First-principles data

mTASK predicts that Lu2AlGaN4 (space group C2/m) (remark: doubtful) has an electron effective mass of 0.35 electron masses.

DFT-r2SCAN gives AgCsH2I4 (space group #97) an electron effective mass of 0.28 electron masses.

TASK predicts that TaKSe2 (space group #187) (remark: doubtful) has an electron effective mass of 0.36 electron masses.

DFT-PBEsol gives Na2CsNbO4 (space group I-42m) an electron effective mass of 0.61 electron masses.

DFT-r2SCAN gives SnHfSi2O8 (space group #119) an electron effective mass of 0.45 electron masses.

LMBJ gives strontium thioaluminate (space group #97) an electron effective mass of 0.56 electron masses.

DFT-r2SCAN gives CrLiSe2 (space group #160) an electron effective mass of 0.65 electron masses.

WC predicts that RbTl2NbSe4 (space group I-42m) has an electron effective mass of 0.98 electron masses.

DFT-PBEsol gives Lu4S3O4 (space group #38) an electron effective mass of 0.29 electron masses.

DFT-r2SCAN predicts that NbLaCa2O6 (space group #87) has an electron effective mass of 0.97 electron masses.

r2SCAN+rVV10 gives cobalt metasilicate (space group #51) an electron effective mass of 2.12 electron masses.

vdW-DF-cx gives CuCNSe (space group #160) an electron effective mass of 0.62 electron masses.

DFT-r2SCAN predicts that Zn2HgMgSe4 (space group #156) has an electron effective mass of 0.11 electron masses.

N12 gives Tl2KCsO2 (space group #8) an electron effective mass of 0.49 electron masses.

r2SCAN+D3(BJ) gives Mg2CdZnO4 (space group R3m) an electron effective mass of 0.30 electron masses.

rVV10 predicts that Al4Se3SCl4 (space group #156) has an electron effective mass of 0.25 electron masses.